Formula; Symmetry; Case; Method; Result; observed
Br₆CrSc; P3̄1c; -; r2SCAN + SOC; "m_L(Cr) with spins along the c direction 0.015 μB; μ_orb of Cr (spins ∥ [1 1̄ 0]) 0.015 μB"; -
CsF₆GaZn; Imma; -; r2SCAN shifted to the HSE06 gap; "index of refraction for a-polarized light (589 nm) 1.48; refractive index for 589 nm light polarised parallel to the b-axis 1.47; n_c(589 nm) 1.48"; -
C₁₆H₁₄BrNO₂; P2₁; -; HSE06; "calculated smallest valence-to-conduction band separation at the same k-point 4.73 eV; calculated electronic band gap E_g with SOC included 4.67 eV"; -
InMgScSn; Pmmm; -; r²SCAN; "stiffness matrix element C44 37.3 GPa; stiffness matrix element C55 23.3 GPa; stiffness matrix element C66 27.1 GPa"; -
AlCaLa; P6₃/mmc; -; r²SCAN; "real part of the dielectric function at 633 nm -2.1; imaginary part of the dielectric function at 633 nm 21"; -
In₂Mg₅Pd; I4/mmm; -; r²SCAN; "reflectivity for light of wavelength 450 nm 78 %; reflectivity for light of wavelength 550 nm 80 %; reflectivity for light of wavelength 633 nm 80 %; reflectivity for light of wavelength 650 nm 80 %"; -
Ho2ReO5; I4/m; -; r2SCAN shifted to the HSE06 gap; "ordinary index n_o at 589 nm (E ⊥ c) 2.47; n_c(589 nm) 2.70"; -
Bi₃Sb₂SeY₆; C2/m; -; r2SCAN+rVV10; "hyperbolic window width 0.00 eV; mean imaginary part of the interband dielectric function from 800 to 2500 nm 4.7"; -
Ba6RhP2Br3; C2/m; -; r2SCAN+rVV10; "effective electron mass at 3° to the a direction 1.4 m_e; m_e* (3° from c*) 2.1 m_e; m_e*[010] 2.1 m_e"; -
MnCl₂·4H₂O; P2₁/c; -; r2SCAN+U+rVV10 shifted to the HSE06 gap; "refractive index at 589 nm in a direction 17° from the a axis 1.61; refractive index for 589 nm light polarised parallel to the b-axis 1.62; refractive index at 37° from [001] at a wavelength of 589 nm 1.66"; refractive index 1.575 (monoclinic, at 589 nm)
TiTa4Nb3; Pmmm; -; r²SCAN; "mean net atomic charge of Ti from Bader analysis 0.99 e; mean net atomic charge of Ta from Bader analysis -0.26 e; mean net atomic charge of Nb from Bader analysis 0.02 e"; -
Ga₄GdNi; Cmcm; 155Gd Mössbauer spectrum; r²SCAN; "isomer shift δ at the Gd site referred to a source embedded in SmPd₃ 0.59 mm/s; Gd Mössbauer quadrupole coupling constant e²qQ 3.78 mm/s; EFG V_zz (Gd) 8.60 ×10²¹ V/m²; Gd-site field-gradient asymmetry parameter 0.10"; -
BiO₆PbSb; P3̄1c; -; r²SCAN; "n(O 2p) per atom summed over filled states 5.0; oxygen 2p band centre (filled states only, valence band top at zero) -2.81 eV"; -
LiCmF4; I41/a; -; r²SCAN; "formation energy relative to the convex hull 18 meV atom⁻¹; atomization energy per atom 5.36 eV atom⁻¹; crystallographic density D_x 7.03 g/cm³; total magnetic moment 0.00 μB per formula unit; SOC-corrected formation energy -3.867 eV atom⁻¹"; -
C₁₆H₁₀Fe₂N₂O₅S; P1̄; 57Fe Mössbauer spectrum; r2SCAN+rVV10; mean isomer shift δ (vs. α-Fe) -0.18 mm/s; -
CdC₆O₄Cl₂·3H₂O; C2/c; -; r2SCAN+rVV10; VB1–VB2 splitting 0.00 eV; -